First-principles data

a-InGaZnO (In:Ga:Zn = 2:1:3), O atom (bonded to 1 In and 2 Zn at 1.88 to 2.14 Å), defect-free, quenched sample 3
functional: HSE06 on r2SCAN geometries
remark: such values missed their lab check; a learned potential made the glass
NQCC C_Q for ¹⁷O: 4.61 MHz

a-InZnO (In:Zn = 1:2), O atom (bonded to 4 Zn; 2.68 Å from the defect) at an O vacancy holding one H (charge +1; as H on metal; the missing O was bonded to 1 In and 3 Zn; nearest metals Zn at 1.7 Å, In at 1.9 Å, Zn at 2.2 Å, Zn at 2.7 Å and In at 3.3 Å)
functional: HSE06 on r2SCAN geometries
remark: such values missed their lab check; a learned potential made the glass
NQCC C_Q for ¹⁷O: 1.91 MHz

a-InGaZnO (In:Ga:Zn = 2:3:1), O atom (bonded to 3 In and 1 Zn; 3.45 Å from the defect) at an O vacancy (charge +2; the missing O was bonded to 1 In and 2 Ga; nearest metals Ga at 2.2 Å, In at 2.2 Å, Ga at 2.8 Å, Zn at 3.0 Å and In at 3.1 Å)
functional: LAK on r2SCAN geometries
remark: such values missed their lab check; a learned potential made the glass
NQCC C_Q for ¹⁷O: -2.03 MHz

a-InZnO (In:Zn = 5:1), O atom (bonded to 3 In and 1 Zn; 3.41 Å from the defect) at an O vacancy (charge 0; the missing O was bonded to 3 In; nearest metals In at 1.5 Å, In at 1.9 Å, In at 2.7 Å, In at 2.8 Å and Zn at 2.9 Å)
functional: r²SCAN
remark: such values missed their lab check; a learned potential made the glass
NQCC C_Q for ¹⁷O: 2.13 MHz
quadrupolar asymmetry parameter ηQ: 0.76

a-InGaZnO (In:Ga:Zn = 5:1:3), O atom (bonded to 2 In and 1 Zn; 3.91 Å from the defect) at an O vacancy holding one H (charge -1; as H on metal; the missing O was bonded to 2 In and 2 Zn; nearest metals In at 1.7 Å, In at 2.0 Å, Zn at 2.3 Å, Zn at 2.9 Å and Ga at 3.6 Å)
functional: r²SCAN
remark: such values missed their lab check; a learned potential made the glass; it may ionize in a larger cell; metals trap two of the electrons, and in HSE06 such forms are almost never as stable as charge +1
NQCC C_Q for ¹⁷O: 5.24 MHz
quadrupolar asymmetry parameter ηQ: 0.46

amorphous In-Ga-Zn oxide (In:Ga:Zn = 1:1:4), O atom (of a hydroxyl; neighbours Zn at 2.04 Å (which has 4 O), Zn at 2.16 Å (6 O), Zn at 2.19 Å (4 O); H at 0.964 Å; 0.96 Å from the defect) at interstitial H (charge -1; as a hydroxyl; nearest metals Zn at 2.5 Å, Zn at 2.7 Å, Zn at 2.8 Å, Zn at 2.8 Å and Ga at 3.0 Å)
functional: LAK on r2SCAN geometries
remark: such values missed their lab check; a learned potential made the glass; metals trap two of the electrons, and in HSE06 such forms are almost never as stable as charge +1
NQCC C_Q for ¹⁷O: -8.04 MHz
quadrupolar asymmetry parameter ηQ: 0.41

a-InGaZnO (In:Ga:Zn = 3:1:1), O atom (bonded to 4 In; 3.55 Å from the defect) at an O vacancy holding one H (charge -1; as H on metal; the missing O was bonded to 2 In and 1 Ga; nearest metals In at 2.0 Å, Ga at 2.2 Å, In at 2.3 Å, In at 3.4 Å and Ga at 3.6 Å)
functional: r²SCAN
remark: such values missed their lab check; a learned potential made the glass; metals trap two of the electrons, and in HSE06 such forms are almost never as stable as charge +1
NQCC C_Q for ¹⁷O: 2.96 MHz
quadrupolar asymmetry parameter ηQ: 0.46

a-GaZnO (Ga:Zn = 1:2), O atom (of a hydroxyl; neighbours Zn at 1.91 Å (which has 4 O), Zn at 2.03 Å (4 O), Zn at 2.19 Å (5 O); H at 1.027 Å; 1.03 Å from the defect) at interstitial H (charge -1; as a hydroxyl; nearest metals Zn at 2.2 Å, Zn at 2.4 Å, Zn at 2.5 Å, Zn at 2.6 Å and Zn at 2.7 Å)
functional: r²SCAN
remark: such values missed their lab check; a learned potential made the glass; metals trap two of the electrons, and in HSE06 such forms are almost never as stable as charge +1; includes a lasting rearrangement of the glass
NQCC C_Q for ¹⁷O: 4.00 MHz
quadrupolar asymmetry parameter ηQ: 0.38

amorphous In2O3, O atom (bonded to 4 In; 3.28 Å from the defect) at an O vacancy with one H 3.3 Å away (charge -1; as H on metal; the missing O was bonded to 3 In; the metals nearest to the vacant site are In at 1.4 Å, In at 1.9 Å, In at 2.3 Å, In at 3.1 Å and In at 3.8 Å)
functional: LAK on r2SCAN geometries
remark: such values missed their lab check; a learned potential made the glass; metals trap two of the electrons, and in HSE06 such forms are almost never as stable as charge +1
NQCC C_Q for ¹⁷O: 3.59 MHz

Ga2O3 in the amorphous phase, O atom (bonded to 3 Ga at 1.87 to 1.93 Å), defect-free, quenched sample 7
functional: r²SCAN
remark: such values missed their lab check; a learned potential made the glass
NQCC C_Q for ¹⁷O: 5.09 MHz
quadrupolar asymmetry parameter ηQ: 0.31

a-InZnO (In:Zn = 2:1), O atom (bonded to 2 In and 3 Zn at 1.95 to 2.64 Å), defect-free, quenched sample 4
functional: HSE06 on r2SCAN geometries
remark: such values missed their lab check; a learned potential made the glass
NQCC C_Q for ¹⁷O: 1.90 MHz

a-InGaZnO (In:Ga:Zn = 1:4:1), O atom (neighbours Ga at 1.85 Å (which has 4 O), Ga at 1.88 Å (4 O), Ga at 1.89 Å (5 O); 3.83 Å from the defect) at an O vacancy (charge +2; the missing O was bonded to 1 In and 2 Ga; nearest metals Ga at 2.1 Å, In at 2.1 Å, Ga at 2.6 Å, Ga at 3.0 Å and In at 3.5 Å)
functional: r²SCAN
remark: such values missed their lab check; a learned potential made the glass
NQCC C_Q for ¹⁷O: 6.20 MHz
quadrupolar asymmetry parameter ηQ: 0.08

a-InGaO (In:Ga = 2:1), O atom (bonded to 3 In and 1 Ga at 1.90 to 2.31 Å), defect-free, quenched sample 5
functional: r²SCAN
remark: such values missed their lab check; a learned potential made the glass
NQCC C_Q for ¹⁷O: -2.43 MHz
quadrupolar asymmetry parameter ηQ: 0.61

a-InGaZnO (In:Ga:Zn = 2:1:2), O atom (bonded to 2 Ga and 1 Zn at 1.83 to 1.96 Å), defect-free, quenched sample 7
functional: HSE06 on r2SCAN geometries
remark: such values missed their lab check; a learned potential made the glass
NQCC C_Q for ¹⁷O: 5.10 MHz

a-InZnO (In:Zn = 1:1), O atom (bonded to 3 In; 3.50 Å from the defect) at interstitial H (charge -1; as a hydroxyl; nearest metals Zn at 2.5 Å, Zn at 2.7 Å, In at 2.8 Å, In at 2.8 Å and In at 3.0 Å)
functional: r²SCAN
remark: such values missed their lab check; a learned potential made the glass; it may ionize in a larger cell; metals trap two of the electrons, and in HSE06 such forms are almost never as stable as charge +1
NQCC C_Q for ¹⁷O: 5.20 MHz
quadrupolar asymmetry parameter ηQ: 0.31

amorphous In-Zn oxide (In:Zn = 1:5), O atom (bonded to 5 Zn; to 4 Zn without the defect; 3.28 Å from the defect) at interstitial H (charge -1; as a hydroxyl; nearest metals Zn at 2.4 Å, Zn at 2.4 Å, Zn at 2.7 Å, Zn at 2.7 Å and Zn at 3.0 Å)
functional: r²SCAN
remark: such values missed their lab check; a learned potential made the glass; it may ionize in a larger cell; metals trap two of the electrons, and in HSE06 such forms are almost never as stable as charge +1; includes a lasting rearrangement of the glass
NQCC C_Q for ¹⁷O: -2.04 MHz
quadrupolar asymmetry parameter ηQ: 0.79

a-InGaZnO (In:Ga:Zn = 4:2:3), O atom (bonded to 2 In and 1 Zn; 2.88 Å from the defect) at an O vacancy with one H 2.2 Å away (charge -1; as H on metal; the missing O was bonded to 1 In, 1 Ga and 2 Zn; the metals nearest to the vacant site are Zn at 1.4 Å, Ga at 1.5 Å, Zn at 2.0 Å, In at 2.4 Å and Zn at 3.4 Å)
functional: LAK on r2SCAN geometries
remark: such values missed their lab check; a learned potential made the glass; it may ionize in a larger cell; metals trap two of the electrons, and in HSE06 such forms are almost never as stable as charge +1
NQCC C_Q for ¹⁷O: 3.99 MHz

amorphous Ga-Zn oxide (Ga:Zn = 1:5), O atom (bonded to 1 Ga and 2 Zn; 1.89 Å from the defect) at interstitial H (charge +1; as a hydroxyl; nearest metals Zn at 2.4 Å, Zn at 2.6 Å, Zn at 3.1 Å, Ga at 3.1 Å and Zn at 3.1 Å)
functional: LAK on r2SCAN geometries
remark: such values missed their lab check; a learned potential made the glass
NQCC C_Q for ¹⁷O: 3.14 MHz

a-InGaZnO (In:Ga:Zn = 3:2:1), O atom (bonded to 2 In, 1 Ga and 1 Zn at 1.96 to 2.34 Å), defect-free, quenched sample 6
functional: HSE06 on r2SCAN geometries
remark: such values missed their lab check; a learned potential made the glass; the sign means little, as η is near 1
NQCC C_Q for ¹⁷O: -2.60 MHz

a-InGaZnO (In:Ga:Zn = 1:3:2), O atom (bonded to 2 Ga and 1 Zn; 2.97 Å from the defect) at interstitial H (charge -1; as H on metal; nearest metals Zn at 1.8 Å, In at 2.0 Å, Zn at 2.0 Å, Ga at 3.1 Å and Zn at 3.6 Å)
functional: HSE06 on r2SCAN geometries
remark: such values missed their lab check; a learned potential made the glass; usually not the lowest form at this charge; includes a lasting rearrangement of the glass
NQCC C_Q for ¹⁷O: 5.86 MHz

amorphous In-Ga-Zn oxide (In:Ga:Zn = 1:2:1), O atom (bonded to 1 In, 2 Ga and 1 Zn; to 1 In and 2 Ga without the defect; 3.66 Å from the defect) at an O vacancy (charge +2; the missing O was bonded to 2 Ga and 2 Zn; nearest metals Ga at 2.1 Å, Zn at 2.2 Å, Zn at 2.5 Å, Ga at 2.6 Å and Ga at 3.4 Å)
functional: LAK on r2SCAN geometries
remark: such values missed their lab check; a learned potential made the glass
NQCC C_Q for ¹⁷O: -2.29 MHz

a-GaZnO (Ga:Zn = 2:1), O atom (bonded to 1 Ga and 2 Zn at 1.86 to 1.93 Å), defect-free, quenched sample 3
functional: HSE06 on r2SCAN geometries
remark: such values missed their lab check; a learned potential made the glass
NQCC C_Q for ¹⁷O: 4.34 MHz

a-InGaO (In:Ga = 1:2), O atom (bonded to 3 Ga; 3.93 Å from the defect) at an O vacancy (charge 0; the missing O was bonded to 1 In and 2 Ga; nearest metals Ga at 1.5 Å, In at 1.9 Å, Ga at 2.4 Å, In at 3.2 Å and Ga at 3.6 Å)
functional: LAK on r2SCAN geometries
remark: such values missed their lab check; a learned potential made the glass
NQCC C_Q for ¹⁷O: 5.31 MHz

a-InZnO (In:Zn = 1:3), O atom (bonded to 1 In and 3 Zn; 2.90 Å from the defect) at an O vacancy holding one H (charge -1; as H on metal; the missing O was bonded to 1 In and 3 Zn; nearest metals In at 1.7 Å, Zn at 1.9 Å, Zn at 2.0 Å, Zn at 2.2 Å and Zn at 3.1 Å)
functional: HSE06 on r2SCAN geometries
remark: such values missed their lab check; a learned potential made the glass; it may ionize in a larger cell; metals trap two of the electrons, and in HSE06 such forms are almost never as stable as charge +1; the sign means little, as η is near 1
NQCC C_Q for ¹⁷O: -1.18 MHz